In2MgSeS2Te (space group P1) by DFT-PBEsol -> transverse speed of sound in a polycrystal 1.807 km/s, elastic Debye temperature 197.4 K
SnGe3RuP4 (space group P1) by PET-MAD-S 1.6 (machine-learned potential) -> transverse speed of sound in a polycrystal 3.418 km/s, elastic Debye temperature 421.3 K
Ca2BaI4Br2 (space group C2) by PET-MAD-S 1.6 (machine-learned potential) -> transverse speed of sound in a polycrystal 1.306 km/s, elastic Debye temperature 125.1 K
ordered Sr2Sb0.5As0.5 (space group Cmcm) by MACE-MPA-0 (machine-learned potential) -> transverse speed of sound in a polycrystal 2.050 km/s, elastic Debye temperature 205.5 K